Computed values

The (10-10) surface of Mg3PdGa2Al3 (P-62m) (17.8 Å film) was studied in r²SCAN, where its mean density of states in a window of roughly ±0.2 eV centred on EF equals 0.350 states/eV per atom.

a hexagonal IrLa₃Mg₃Pd₂(101̄0) slab (P6̄2m, hexagonal) (6.5 Å thin film) was studied in GGA-PBEsol, where its mean density of states in a window of roughly ±0.2 eV centred on EF equals 0.727 states/eV per atom.

Within r2SCAN+SOC, a tetragonal Mo₂Ta₅(100) slab (I4/mmm, tetragonal) (6.4 Å thin film) is found to have a mean density of states in a window of roughly ±0.2 eV centred on EF of 0.867 states/eV per atom.

an orthorhombic NbNiSi(100) slab (Pnma, orthorhombic) (9.3 Å thin film) was studied in GGA-PBEsol, where its mean density of states in a window of roughly ±0.2 eV centred on EF equals 0.715 states/eV per atom.

a trigonal Ge₂LaNi₂Zr(112̄0) slab (P3̄m1, trigonal) (4.2 Å thin film) was studied in vdW-DF-C09, where its mean density of states in a window of roughly ±0.2 eV centred on EF equals 0.983 states/eV per atom.

Within HSE, an orthorhombic AlCo₆Fe₅(001) slab (Immm, orthorhombic) (6.0 Å thin film) is found to have a mean density of states in a window of roughly ±0.2 eV centred on EF of 0.109 states/eV per atom, an electron spin polarization in an energy window around EF of 76.24 % and a max. atomic spin moment ms of 3.318 μ_B.

Within GGA-PBEsol, a tetragonal AlCo₂Mo(110) slab (P4/mmm, tetragonal) (3.8 Å thin film) is found to have a mean density of states in a window of roughly ±0.2 eV centred on EF of 1.164 states/eV per atom.

Within HSE, a tetragonal P₂Ru₂Sc(100) slab (I4/mmm, tetragonal) (6.0 Å thin film) is found to have a mean density of states in a window of roughly ±0.2 eV centred on EF of 0.419 states/eV per atom.

Within HISS+SOC, the (110) surface of IrPtSi (F-43m) (9.9 Å film) is found to have a mean density of states in a window of roughly ±0.2 eV centred on EF of 0.282 states/eV per atom.

Within GGA-PBEsol, a monoclinic C₅Ta₂Ti₄(110) slab (C2/m, monoclinic) (8.8 Å thin film) is found to have a mean density of states in a window of roughly ±0.2 eV centred on EF of 0.529 states/eV per atom.

orthorhombic CuV₅ (Cmmm, orthorhombic) was studied in HSE, where its mean density of states in a window of roughly ±0.2 eV centred on EF equals 0.796 states/eV per atom.

A (010)-cut slab of InRuZr (approximately 12 Å in thickness, {001}-oriented with respect to the parent tetragonal axes) was studied in HSE12s, where its mean density of states in a window of roughly ±0.2 eV centred on EF equals 0.710 states/eV per atom.

Within HSE, a (110) film of LaYRhCu (about 10 Å thick, with Sc for the outermost La) (remark: doubtful) is found to have a mean density of states in a window of roughly ±0.2 eV centred on EF of 0.730 states/eV per atom.

Within r²SCAN, the (110) surface of Ta2WMo (P4mm) (9.0 Å film) is found to have a mean density of states in a window of roughly ±0.2 eV centred on EF of 0.872 states/eV per atom.

Within GGA-PBEsol, a tetragonal IrMgZn₂(100) slab (I4/mmm, tetragonal) (7.6 Å thin film) (remark: doubtful) is found to have a mean density of states in a window of roughly ±0.2 eV centred on EF of 0.519 states/eV per atom.

a cubic AlMgNiPt(110) slab (F4̄3m, cubic) (17.0 Å thin film) was studied in HSE, where its mean density of states in a window of roughly ±0.2 eV centred on EF equals 0.390 states/eV per atom.

A sheet of TaPt2S2Se4 (Cm) (2 layers) was studied in LDA, where its mean density of states in a window of roughly ±0.2 eV centred on EF equals 0.442 states/eV per atom.

Within optB88-vdW, an orthorhombic As₂InSr₂(100) slab (Cmc2₁, orthorhombic) (6.5 Å thin film) is found to have a mean density of states in a window of roughly ±0.2 eV centred on EF of 0.271 states/eV per atom.

Within r²SCAN, hexagonal AlNi₅ (P6̄2m, hexagonal) is found to have a mean density of states in a window of roughly ±0.2 eV centred on EF of 1.088 states/eV per atom, an electron spin polarization in an energy window around EF of -58.20 % and a max. atomic spin moment ms of 0.513 μ_B.

Within SG4, an orthorhombic InMgSc₂(110) slab (Pmmm, orthorhombic) (10.3 Å thin film) is found to have a mean density of states in a window of roughly ±0.2 eV centred on EF of 1.326 states/eV per atom.

an orthorhombic BiCu₃S₄(110) slab (Pmn2₁, orthorhombic) (9.9 Å thin film) was studied in HSE, where its mean density of states in a window of roughly ±0.2 eV centred on EF equals 0.471 states/eV per atom.

Within optPBE-vdW, orthorhombic Co₃Mo₂Si₄ (Imm2, orthorhombic) is found to have a mean density of states in a window of roughly ±0.2 eV centred on EF of 0.794 states/eV per atom.

A sheet of Hf2TaSSe5 (Cm) (2 layers) was studied in HSE06+D3(BJ), where its mean density of states in a window of roughly ±0.2 eV centred on EF equals 0.259 states/eV per atom.

Hf2VSe3Te3 (Cm) was studied in vdW-DF-cx, where its mean density of states in a window of roughly ±0.2 eV centred on EF equals 0.522 states/eV per atom, its electron spin polarization in an energy window around EF equals 69.93 % and its max. atomic spin moment ms equals 1.567 μ_B.